Q: What does r2SCAN+rVV10 give for C₇H₉ClO₃ [P2₁, monoclinic]?
A: The mean electron effective mass is 12.00 m_e.

Task: estimate the r2SCAN result for KNa₂TaO₄ [I4̄2m, tetragonal].
Answer: mean electron effective mass 0.60 m_e

Task: estimate the r2SCAN+rVV10 result for C16H14O2 [P21212].
Answer: mean electron effective mass 3.90 m_e

Task: estimate the r2SCAN result for GaCrS₃ [Pnma, orthorhombic].
Answer: mean electron effective mass 3.80 m_e